Simulation summary

At the r2SCAN level, the 4H polytype of SiC (P6₃mc) with oxygen substituted for 6.25% of its carbon atoms (3.0×10²¹ dopants per cm³) (q = 0 dopants repeated periodically, hexagonal site bonded to 4 Si, r2SCAN lattice constants of the undoped host, Cₛ site symmetry, spin-orbit omitted) (remark: not checked against measurements; the structure may be peculiar to so small a cell; another form is close in energy, and other methods may prefer it; the conduction band edge is ill-defined) shows a doping-induced shift of the lowest level of the split conduction band edge of -2.505 eV, an unfolded spectral weight of the lowest component of the split conduction band minimum of 9 %, a shift with doping of the next-to-lowest level of the split conduction band minimum (CBM) of -0.214 eV, an unfolded spectral weight of the second-lowest component of the split conduction band minimum of 19 %, a shift of the third-lowest component of the split CBM relative to the undoped CBM of 0.104 eV and a spectral weight of the third-lowest component of the split conduction band edge of 44 %.
At the r2SCAN level, the 4H polytype of SiC (P6₃mc) with cadmium substituted for 6.25% of its carbon atoms (3.0×10²¹ dopants per cm³) (periodically repeated neutral dopants, h site coordinated by 4 Si, r2SCAN lattice constants of the pristine host, site symmetry 3m, no SOC) (remark: not checked against measurements; the structure may be peculiar to so small a cell; another form is close in energy, and other methods may prefer it; the conduction band edge is ill-defined) shows a doping-induced shift of the lowest level of the split conduction band edge of -2.379 eV, an unfolded spectral weight of the lowest component of the split conduction band minimum of 14 %, a shift with doping of the next-to-lowest level of the split conduction band minimum (CBM) of 0.345 eV, an unfolded spectral weight of the second-lowest component of the split conduction band minimum of 50 %, a shift of the third-lowest component of the split CBM relative to the undoped CBM of 0.427 eV and a spectral weight of the third-lowest component of the split conduction band edge of 19 %.
At the HSE06 on r²SCAN geometries level, the 4H polytype of SiC (P6₃mc) with titanium substituted for 6.25% of its silicon atoms (3.0×10²¹ dopants per cm³) (r2SCAN cell dimensions of the dopant-free crystal, periodic neutral dopants, k site 4-fold coordinated by C, local point group 3m, spin-orbit effects excluded) (remark: not checked against measurements; another form is close in energy, and other methods may prefer it) shows a doping-induced shift of the lowest level of the split conduction band edge of -0.104 eV, an unfolded spectral weight of the lowest component of the split conduction band minimum of 40 %, a shift with doping of the next-to-lowest level of the split conduction band minimum (CBM) of -0.053 eV, an unfolded spectral weight of the second-lowest component of the split conduction band minimum of 40 %, a shift of the third-lowest component of the split CBM relative to the undoped CBM of 0.501 eV and a spectral weight of the third-lowest component of the split conduction band edge of 8 %.
According to TASK on r²SCAN geometries, antimony-doped diamond (Fd-3m, 0.781% of C sites substituted, 1.4×10²¹ cm⁻³) (regularly spaced neutral dopants, constrained to the pristine r2SCAN cell, no SO coupling) (remark: not checked against measurements) has a doping-induced shift of the lowest level of the split conduction band edge of -0.168 eV, an unfolded spectral weight of the lowest component of the split conduction band minimum of 52 %, a shift with doping of the next-to-lowest level of the split conduction band minimum (CBM) of -0.037 eV and an unfolded spectral weight of the second-lowest component of the split conduction band minimum of 44 %.
At the r2SCAN level, MgZnO₂ (Pmc21) with 12.5% of the Mg sites occupied by Sn (2.6×10²¹ cm⁻³) (chemically ordered alloy, periodic neutral impurities, r2SCAN lattice of the undoped host, spin-orbit coupling neglected) (remark: not checked against measurements; the host is distorted throughout the cell; the conduction band edge is ill-defined) shows a doping-induced shift of the lowest level of the split conduction band edge of -1.750 eV, an unfolded spectral weight of the lowest component of the split conduction band minimum of 42 %, a shift with doping of the next-to-lowest level of the split conduction band minimum (CBM) of 1.019 eV and an unfolded spectral weight of the second-lowest component of the split conduction band minimum of 51 %.
According to r2SCAN, MgZnO₂ (Pmc21) with 6.25% of the Mg sites occupied by Ge (1.3×10²¹ cm⁻³) (chemically ordered alloy, periodic neutral impurities, r2SCAN lattice of the undoped host, spin-orbit coupling neglected) (remark: not checked against measurements; the conduction band edge is ill-defined) has a doping-induced shift of the lowest level of the split conduction band edge of -1.407 eV, an unfolded spectral weight of the lowest component of the split conduction band minimum of 27 %, a shift with doping of the next-to-lowest level of the split conduction band minimum (CBM) of 0.441 eV and an unfolded spectral weight of the second-lowest component of the split conduction band minimum of 70 %.
At the LAK on r²SCAN geometries level, Zn₂SnO₄ (P₄₁₂₂), with 6.25% of Zn replaced by W (1.5 × 10^21 cm^-3) (neutral dopant in a periodic supercell, site coordinated by 6 O, undoped r2SCAN lattice parameters, site symmetry 2, without SOC) (remark: not checked against measurements) shows an energy shift upon doping of the lowest majority-spin level of the split conduction band minimum of -0.129 eV, a spectral weight of the lowest majority-spin level of the split conduction band minimum of 74 %, a 2nd-lowest majority-spin CBM sublevel shift (doped minus undoped) of 0.139 eV and a majority-spin spectral weight of the second-lowest split conduction-band-edge level of 24 %.
At the HSE06 on r²SCAN geometries level, heavily selenium-doped AlP (F-43m, 1.5×10²¹ dopant atoms/cm³ on 6.25% of the phosphorus sites) (regularly spaced neutral dopants, constrained to the pristine r2SCAN cell, no SO coupling) (remark: not checked against measurements) shows a doping-induced shift of the lowest level of the split conduction band edge of -0.347 eV, an unfolded spectral weight of the lowest component of the split conduction band minimum of 33 %, a shift with doping of the next-to-lowest level of the split conduction band minimum (CBM) of -0.004 eV and an unfolded spectral weight of the second-lowest component of the split conduction band minimum of 67 %.
According to LAK on r²SCAN+rVV10 geometries, Sb-doped 2H-WS₂ (P63/mmc) with 2.08% of S sites substituted (7.7×10²⁰ cm⁻³) (bulk layered host at its undoped r2SCAN+rVV10 lattice constants, regularly spaced neutral dopants, without spin-orbit effects) (remark: not checked against measurements) has a doping-induced shift of the lowest level of the split conduction band edge of -0.003 eV, an unfolded spectral weight of the lowest component of the split conduction band minimum of 86 %, a shift with doping of the next-to-lowest level of the split conduction band minimum (CBM) of 0.110 eV and an unfolded spectral weight of the second-lowest component of the split conduction band minimum of 10 %.
At the HSE06 on r²SCAN geometries level, Re-substituted β-Ga₂O₃ (C2/m, Re on Ga sites, Re/(Re+Ga) = 8.33 at.%, 3.2×10²¹ cm⁻³) (neutral dopant in a periodic supercell, site coordinated by 6 O, undoped r2SCAN lattice parameters, without SOC) (remark: not checked against measurements) shows a shift upon doping of the lowest component of the split minority-spin CBM of -0.394 eV, a weight of the conduction band minimum (CBM) state in its lowest split level, minority spin of 11 %, a shift of the second-lowest minority-spin CBM-derived level upon doping of 0.267 eV and a CBM spectral weight in the second lowest of its split levels (minority spin) of 85 %.
At the r2SCAN level, cubic ZnS (F-43m) with Ga/(Ga+Zn) = 1.56% (4.0×10²⁰ cm⁻³) (regularly spaced neutral dopants, constrained to the pristine r2SCAN cell, no SO coupling) (remark: not checked against measurements; the conduction band edge is ill-defined) shows an energy shift upon doping of the lowest majority-spin level of the split conduction band minimum of -0.378 eV, a spectral weight of the lowest majority-spin level of the split conduction band minimum of 38 %, a 2nd-lowest majority-spin CBM sublevel shift (doped minus undoped) of 0.166 eV and a majority-spin spectral weight of the second-lowest split conduction-band-edge level of 61 %.
According to LAK on r²SCAN geometries, 4H-SiC:Bi (P63mc, 0.781% of C sites, [Bi] = 3.8×10²⁰ cm⁻³) (periodically repeated neutral dopants, h site coordinated by 4 Si, r2SCAN lattice constants of the pristine host, site symmetry 3m, no SOC) (remark: not checked against measurements; another form is close in energy, and other methods may prefer it; its carriers are neither clearly free nor bound; the conduction band edge is ill-defined) has an energy shift upon doping of the lowest majority-spin level of the split conduction band minimum of -0.574 eV, a spectral weight of the lowest majority-spin level of the split conduction band minimum of 12 %, a 2nd-lowest majority-spin CBM sublevel shift (doped minus undoped) of -0.090 eV, a majority-spin spectral weight of the second-lowest split conduction-band-edge level of 14 %, a majority-spin ΔECB of the third-lowest split conduction band edge level on doping of 0.004 eV and a spectral weight of the third-lowest CBM-derived level (majority spin) of 65 %.
At the TASK on r²SCAN+rVV10 geometries level, Sb-substituted 2H-WSe₂ (P63/mmc, 6.25% of the Se sublattice, 2.0×10²¹ dopants/cm³) (bulk layered host at its undoped r2SCAN+rVV10 lattice constants, regularly spaced neutral dopants, without spin-orbit effects) (remark: not checked against measurements) shows a shift upon doping of the lowest component of the split minority-spin CBM of 0.031 eV, a weight of the conduction band minimum (CBM) state in its lowest split level, minority spin of 79 %, a shift of the second-lowest minority-spin CBM-derived level upon doping of 0.095 eV and a CBM spectral weight in the second lowest of its split levels (minority spin) of 9 %.
According to HSE06 on r²SCAN geometries, 4H-SiC (P63mc) with Mg on 6.25% of the C sites (3.0×10²¹ cm⁻³) (periodic array of neutral dopants, site beside 4 Si (quasi-cubic), at the undoped r2SCAN lattice, site symmetry 1, no spin-orbit coupling) (remark: not checked against measurements; the structure may be peculiar to so small a cell; another form is close in energy, and other methods may prefer it; the conduction band edge is ill-defined) has a doping-induced shift of the lowest level of the split conduction band edge of -0.797 eV, an unfolded spectral weight of the lowest component of the split conduction band minimum of 8 %, a shift with doping of the next-to-lowest level of the split conduction band minimum (CBM) of -0.157 eV, an unfolded spectral weight of the second-lowest component of the split conduction band minimum of 23 %, a shift of the third-lowest component of the split CBM relative to the undoped CBM of -0.071 eV and a spectral weight of the third-lowest component of the split conduction band edge of 13 %.
According to TASK on r²SCAN geometries, 4H-SiC (P63mc) with a substitutional V concentration of 1.3×10²¹/cm³ (2.78% of Si lattice sites) (ordered array of neutral impurities on quasi-cubic (k) sites, 4 nearest-neighbor C, pure host's r2SCAN lattice, local symmetry C1h, spin-orbit coupling neglected) (remark: not checked against measurements; another form is close in energy, and other methods may prefer it; the conduction band edge is ill-defined) has an energy shift upon doping of the lowest majority-spin level of the split conduction band minimum of -0.461 eV, a spectral weight of the lowest majority-spin level of the split conduction band minimum of 21 %, a 2nd-lowest majority-spin CBM sublevel shift (doped minus undoped) of 0.010 eV, a majority-spin spectral weight of the second-lowest split conduction-band-edge level of 58 %, a majority-spin ΔECB of the third-lowest split conduction band edge level on doping of 0.327 eV and a spectral weight of the third-lowest CBM-derived level (majority spin) of 8 %.
At the LAK on r²SCAN geometries level, antimony-doped α-Ga₂O₃ (R-3c), 3.12% Ga-site substitution, 1.3×10²¹ cm⁻³ (regularly spaced neutral dopants, constrained to the pristine r2SCAN cell, no SO coupling) (remark: not checked against measurements; the conduction band edge is ill-defined) shows a doping-induced shift of the lowest level of the split conduction band edge of -1.315 eV, an unfolded spectral weight of the lowest component of the split conduction band minimum of 32 %, a shift with doping of the next-to-lowest level of the split conduction band minimum (CBM) of 0.404 eV and an unfolded spectral weight of the second-lowest component of the split conduction band minimum of 68 %.